Simulation summary

r²SCAN+rVV10 predicts that RuAu3P3 in P21/m has a formation energy of -0.27 eV per atom. DFT (r2SCAN) predicts that tetragonal K2Cu4Co2S5 in I4/mmm, #139 has a D_calc of 4.39 g cm⁻³, an E_compound − E_competing phases of 42 meV per atom, an E_coh of 3.79 eV per atom and a D(EF) of 0.41 per eV per atom. r²SCAN+U gives triclinic Li5Fe4SiO4(PO4)3 in P1, #1 a volume per atom of 11.6 Å³ per atom. r²SCAN+U+rVV10 gives trigonal CrSn2O6 in P-31m, #162 a D_calc of 6.49 g cm⁻³, an E_compound − E_competing phases of 227 meV per atom and a D(EF) of 0.27 per eV per atom. r²SCAN+rVV10 predicts that orthorhombic CaV2O6 in Pbcn, #60 has a rigidity modulus of 58 GPa and a Young's modulus (Y) of 149 GPa. DFT (r2SCAN) gives the (0001) facet of hexagonal YPtAl in P-6m2, #187 a surface formation energy of 1.29 J/m². PBEsol+DMFT at 600 K with a fixed double counting, paramagnetic predicts that orthorhombic FeNi2Sn3 in Cmmm, #65 (double counting: fixed, bands: pbesol, kelvin: 600) has a gap in the paramagnetic DMFT spectral function of 0.0 eV, a m*/m_DFT from DMFT of 1.66, a DMFT-calculated electronic heat capacity coefficient per f.u. of 15.0 mJ/(mol K²), a maximum persistent local magnetic moment along one axis in the paramagnetic state (DMFT) of 0.81 μB and a maximum root-mean-square z component of the instantaneous local moment in DMFT of 1.93 μB. derived from G0W0@HSE06 predicts that triclinic K8Pb2O7(O2) in P1, #1 has a ΔEg (G₀W₀ − HSE06) of 1.61 eV. DFT (r2SCAN) predicts that triclinic Cu5NbO4 in P1, #1 has a formation energy of -1.19 eV per atom. r²SCAN+rVV10 gives Sr3As4O12I2 in P-3 a K0 of 48 GPa. DFT (r2SCAN) predicts that SrCrSnAs2 in R3m has a formation energy of -0.51 eV per atom. r²SCAN+rVV10 predicts that the (401) facet of monoclinic BiPa2S6 in C2/m, #12 has a surface formation energy of 0.33 J/m².